## ordered In0.25Al0.75P0.5Sb0.5 [#8], under biaxial strain of +1% in the (001) plane
HSE06 hybrid DFT results
calculated band gap: 1.6 eV

## WMoO6 [R3m], +2% uniaxial strain along [0001]
ωB97X results
calculated band gap: 8.8 eV

## γ′-trinickel aluminide [#221], under biaxial strain of -0.8% in the (001) plane
HSE06 hybrid DFT results
calculated band gap: 0.0 eV
experiment: unstrained Ni3Al (Cu3Au type, Pm-3m): band gap = 0 eV (a metal, no gap)

## CaAgI2Br [C2]
evGW0@r2SCAN results
calculated band gap: 4.4 eV